Simulation summary

With optB88-vdW, we obtain for ZrHf2SiSe8 [Amm2] (at p = 1.5 GPa) a computed bandgap of 0.00 eV.

With GLLB-SC, we obtain for AgYTe2 [P-421m] (+2% axial strain along [110] at fixed cross-section) a computed bandgap of 1.67 eV.